First-principles data

r2SCAN run on VMn₂Co₃Ge₃ (vanadium manganese cobalt germanide) in Amm2, (111) surface plane finished: surface formation energy = 1.7 J/m^2
r2SCAN run on F4 Rb1 Sb1 in Ama2, (010) surface plane, different surface termination finished: surface formation energy = 0.2 J/m^2